{"compound": "MoOF4 adsorbed on Mo(110) already carrying 23.2 B adatoms per square nanometre", "system": "1.12 nm² surface supercell", "method": "rev-vdW-DF2", "longest molybdenum-fluorine bond length in the adsorbate [Å]": 1.87, "Mo-O bond length of the adsorbed species [Å]": 1.67}